Simulation summary

Within r2SCAN, an O vacancy near the interface of amorphous Al2O3 on amorphous In3GaZn2O8 (5.4 Å into the amorphous In3GaZn2O8 from interface 1, at a site bonded to 3 In + 1 Zn) (remark: one site in one model; shallow levels aren't counted; a nearby site is lower; a lower state of another sort isn't counted; a lower structure may be missing) is found to have an only stable charge state within the gap of amorphous In3GaZn2O8 of 2 e.

Within HISS, Al on In's site near the interface of amorphous HfO2 on amorphous In3GaZn2O8 (6.9 Å into the amorphous In3GaZn2O8 from interface 1) (remark: one site in one model; shallow levels aren't counted; includes a wider rearrangement of the stack) is found to have an only stable charge state within the gap of amorphous In3GaZn2O8 of 0.00 e.